Computed values

4H-SiC [P63mc], interstitial Si, 4H polytype, charge +3, spin 1/2, about C3v symmetry, nucleus: C with 4 Si at 1.87 to 1.90 Å, 4.7 Å from the atom with the most spin, mean of 3 alike
functional: HSE06
remark: this charge is never the stable one
isotropic ¹³C hyperfine coupling a: 6.14 MHz
axial ¹³C hyperfine coupling b (A∥ = a + 2b): 0.78 MHz
net spin on the atom (in its Voronoi cell): 0.008 electrons
net s spin on the atom (in its PAW sphere): 0.001 electrons
net p spin on the atom (in its PAW sphere): 0.004 electrons